Computed values

At the DFT (PBEsol) level, Mo2Sn3Sb in Fmm2 shows a volume of 20 Å³/atom. At the DFT-LDA level, ScZrP2 in R-3m, No. 166 shows a density of states within about 0.2 eV of the Fermi level of 0.395 states/eV per atom and a mean Fermi velocity of 6.099 10⁵ m/s. At the vdW-DF-C09 level, methane in I-43m, No. 217 (at a pressure of 2 GPa) shows a lowest optical phonon at the zone centre (negative if imaginary) of 382.1 cm⁻¹. According to HSE06 hybrid DFT, Pt2AgCu3 in P4/mmm has a calculated band gap of 0.0 eV. According to DFT (PBEsol), Au2In in I4/mmm has a lowest optical phonon at the zone centre (negative if imaginary) of 83.24 cm⁻¹, a resistivity from phonons at 300 K (in the basal plane) of 7.787 μΩ cm, a resistivity from phonons at 300 K (along c) of 8.194 μΩ cm, an electron-phonon coupling constant λ of 0.426 and an electrons' mean free path at 300 K of 12.45 nm. According to HSE06 hybrid DFT, YTiSi in P4/nmm, No. 129 (remark: without LO-TO splitting) has a highest zone-center phonon of 304 cm-1. At the DD-r2SCANH level, HfTi2S6 in R-3, No. 148 (at the lattice parameters of HfZr2S6) (remark: doubtful: the cells may differ in a second way, such as a distortion that only some of them made, so their differences needn't come from the stated change) shows a calculated smallest direct gap of 1.573 eV. At the HSE06 hybrid DFT level, calcium carbodiimide in R-3m, No. 166 shows a calculated band gap of 4.8 eV.